Compound, Space group, Theory, Incompressibility [GPa], observed
Al7Pd16Zr6, "Fm-3m, #225", LDA, 183, -
SrH2S3, "P21, #4", r²SCAN+rVV10, 32, -
double perovskite TaAlSr2O6, "Fm-3m, #225", r2SCAN, 188, -
Mg3SiTe, R-3m, r²SCAN+rVV10, 32, -
Ni8Y3Ge8, "I4/mmm, #139", r2SCAN, 136, -
Sr2TeBr2, "P-3m1, #164", r²SCAN+rVV10, 29, -
FrTh2As3, P63/mmc, r²SCAN+rVV10, 51, -
AlAs, "Pbca, #61", r2SCAN, 71, AlAs (F-43m): bulk modulus = 77.2 GPa